First-principles data

DFT-r2SCAN run on amorphous InGaZnO4 of low density (4.75 g/cm³), Ga atom (neighbours O at 1.87, 1.87 and 1.90 Å; H at 1.58 Å; nearest metal Ga at 2.81 Å; 1.58 Å from the defect) at an O vacancy holding one H (charge -1; as H on metal; the missing O was bonded to 1 Ga and 2 Zn; nearest metals Ga at 1.8 Å, Zn at 2.3 Å, Zn at 2.7 Å, In at 3.1 Å and Ga at 3.8 Å) (remark: such values missed their lab check; a learned potential made the glass; metals trap two of the electrons, and in HSE06 such forms are almost never as stable as charge +1) finished: ⁷¹Ga quadrupole coupling constant (C_Q) = 25.1 MHz, quadrupolar asymmetry = 0.50
LAK on r²SCAN geometries run on amorphous ternary oxide containing indium and gallium in a mole ratio of 1 to 2, Ga atom (bonded to 5 O; 3.31 Å from the defect) at an O vacancy holding one H (charge +1; as H on metal; the missing O was bonded to 1 In and 3 Ga; nearest metals Ga at 2.1 Å, Ga at 2.1 Å, In at 2.2 Å, Ga at 2.4 Å and Ga at 3.2 Å) (remark: such values missed their lab check; a learned potential made the glass; the sign means little, as η is near 1) finished: ⁷¹Ga quadrupole coupling constant (C_Q) = 15.2 MHz